Fr9Bi2Sb in Immm, -0.75% biaxial strain in the (010) plane by PET-MAD-S 1.6 (machine-learned potential) (remark: doubtful: it relaxed to a cell whose proportions differ from the given one's by over 8%) -> cell volume per atom 59 A^3/atom
ordered TiS1.5Te0.5 in P3m1 by r2SCAN+D3(BJ) -> density of states within about 0.2 eV of the Fermi energy 0.324 states/eV per atom
Ag2MnGaSe4 in Aem2 by TM -> density of states within about 0.4 eV of the Fermi energy 0.363 states/eV per atom, spin polarization ratio near the Fermi energy 60.13 %, maximum local spin moment 4.003 μB
NiIr2Se4 in C2/m by PBEsol -> density of states within about 0.2 eV of the Fermi energy 0.710 states/eV per atom
CaZn2O3 in I-4m2 by GW (G₀W₀@PBE) -> calculated band gap E_g 2.8 eV
RuNi2Cu3 in Pm, +2% (010) biaxial strain by PBEsol -> cell volume per atom 12 A^3/atom
PdSn6 in P4/mmm by HSE06 -> calculated band gap E_g 0.0 eV
C4Si in R3m, uniaxial strain ∥ [0001]: -2.4% by r2SCAN -> effective mass of electrons 0.42 m0
C8H6Se2 in P21/c, lattice parameters set to C8H6S2 values by DD-r2SCANH -> calculated band gap E_g 4.2 eV
La4ZnAg2Ga in R-3m, R-3m order with 50% unlike pairs by BEEF-vdW (remark: doubtful: it includes the strain energy of another functional's geometry) -> total energy minus that of the R-3m configuration in which 100% of pairs are unlike -9.548 meV atom⁻¹
NbMoCr3C2 in Cm, +2% uniaxial strain along [001] by HSE06 -> calculated band gap E_g 0.0 eV
Mg2MnN3 in P-1, -2% uniaxial strain along [001] by SOGGA11 (remark: doubtful: the gap is so narrow that the bands may be crossed or inverted) -> calculated min. direct gap 0.185 eV